Calculated properties

Sr2SnNbO6 (space group P4/mmm, no. 123) / r2SCAN+rVV10 / atomic volume 13.3 Å³/atom